Task: estimate the r2SCAN result for ordered Sr0.5Ca0.5F2 (I41/amd).
Answer: atomic volume 15 A^3/atom

Q: What does PBEsol give for SrZn2AlSi (C2)?
A: The atomic volume is 19 A^3/atom.

Task: estimate the PET-MAD-S 1.6+D3(BJ) (machine-learned potential) result for ordered InSe0.5S0.5 (R3m).
Answer: VRH shear modulus G 16.48 GPa, Hill Young's modulus EH 42.06 GPa, elastic stiffness constant C11 75.86 GPa, elastic stiffness constant C12 26.80 GPa, elastic stiffness constant C13 13.55 GPa and elastic stiffness constant C33 40.51 GPa

Q: What does vdW-DF-cx give for SrCa2LaNi (P4/mmm)?
A: The formation energy is -0.1 eV per atom.

Q: What does PBEsol give for InAl4P3As2 (R3m)?
A: The static dielectric constant is 12.

Task: estimate the r2SCAN result for Pd3Cu5 (Cmmm).
Answer: longest Pd bond length in the first coordination shell 2.765 Å

Task: estimate the mBJ result for SrPtWO6 (P312).
Answer: harmonic average of the effective mass of holes over crystal directions 2.046 m₀

Task: estimate the PBEsol result for RbLaSe2 (R-3m).
Answer: computed smallest valence-to-conduction band gap at the same k-point 2.467 eV

Q: What does mBEEF give for WSn2SSe5 (P3m1)?
A: The near-Fermi-level density of states (DOS, window half-width ≈ 0.2 eV) is 0.189 states/eV per atom.

Q: What does TASK give for Mg2Zn3S4Se (R3m)?
A: The computed smallest valence-to-conduction band gap at the same k-point is 3.454 eV.

Task: estimate the r2SCAN result for Ba2ZnH6 (P-3m1).
Answer: atomic volume 13 A^3/atom

Q: What does r2SCAN give for MgHfPtZn (F-43m) (-1.5% biaxial strain in the (001) plane)?
A: The lowest Γ-point phonon frequency excluding acoustic modes (imaginary reported as negative) is 97.09 cm⁻¹.